Calculations on monoclinic ordered GeS₀.₂₅Se₁.₇₅ [C2, #5] (+1% (010) biaxial strain) with DFT-r2SCAN yield a longest distance from S to its first shell of neighbours of 2.249 Å and a strain normal to the (010) plane of -0.509 %.

Calculations on orthorhombic LiNa₂S₃ [Amm2, #38] (P = 4.5 GPa) with DFT-PBE yield a longest distance from S to its first shell of neighbours of 2.175 Å and a change in volume of -11.49 %.

With DFT-PBE, we obtain for monoclinic NbLaBa₂S₆ [C2/m, #12] (+0.8% (001) biaxial strain) a longest distance from S to its first shell of neighbours of 2.467 Å and a strain normal to the (001) plane of -0.919 %.

With PBE+D3(BJ), we obtain for monoclinic ordered MoS₀.₂₅Se₁.₇₅ [Cm, #8] (P = 4 GPa) a longest distance from S to its first shell of neighbours of 2.396 Å and a change in volume of -6.000 %.

Calculations on Cd2SSe [I212121] (+1% biaxial strain in the (001) plane) with DFT-r2SCAN yield a longest distance from S to its first shell of neighbours of 2.566 Å and a strain normal to the (001) plane of -1.503 %.

With PBE+D3(BJ), we obtain for monoclinic ordered SnS₀.₅Se₁.₅ [Pm, #6] (uniaxially strained by +0.8% along [001]) a longest distance from S to its first shell of neighbours of 2.622 Å and a mean transverse strain of -0.256 %.

With DFT-PBEsol, we obtain for Pb2STe [C2/m] (-1.5% uniaxial strain along [001]) a longest distance from S to its first shell of neighbours of 3.098 Å and a mean transverse strain of 0.494 %.

Calculations on orthorhombic IrTaS₄ [Pmn2₁, #31] (+0.8% (001) biaxial strain) with PBE+D3(BJ) yield a longest distance from S to its first shell of neighbours of 2.599 Å and a strain normal to the (001) plane of -0.582 %.

With DFT-PBE, we obtain for marcasite FeS2 [Pnnm] (-0.8% uniaxial strain along [001]) a longest distance from S to its first shell of neighbours of 2.263 Å and a mean transverse strain of 0.178 %.

With r²SCAN+D3(BJ), we obtain for orthorhombic ReMo₂TaS₈ [Pmm2, #25] (-0.5% (010) biaxial strain) a longest distance from S to its first shell of neighbours of 2.442 Å and a strain normal to the (010) plane of 0.206 %.

Calculations on demicheleite-(Cl) (BiSCl) (+3% (001) biaxial strain) with PBE+D3(BJ) yield a longest distance from S to its first shell of neighbours of 2.743 Å and a strain normal to the (001) plane of -4.016 %.

Calculations on VW2NbS8 [Pmm2] (+0.8% biaxial strain in the (010) plane) with PBE+D3(BJ) yield a longest distance from S to its first shell of neighbours of 2.444 Å and a strain normal to the (010) plane of -0.205 %.

With DFT-PBEsol, we obtain for orthorhombic TaCuS₃ [Pnma, #62] (uniaxially strained by -1.5% along [001]) a longest distance from S to its first shell of neighbours of 2.659 Å.

Calculations on orthorhombic W₃NbS₈ [Pmm2, #25] (+1.2% (010) biaxial strain) with r²SCAN+D3(BJ) yield a longest distance from S to its first shell of neighbours of 2.467 Å and a strain normal to the (010) plane of -0.363 %.

Calculations on monoclinic ordered Hf₀.₅Zr₀.₅SnS₄ [Pm, #6] (-2% (001) biaxial strain) with PBE+D3(BJ) yield a longest distance from S to its first shell of neighbours of 2.654 Å and a strain normal to the (001) plane of 1.973 %.

Calculations on monoclinic Pt₃S₂Se₄ [C2/m, #12] (-2.4% (001) biaxial strain) with PBE+D3(BJ) yield a longest distance from S to its first shell of neighbours of 2.393 Å and a strain normal to the (001) plane of 4.532 %.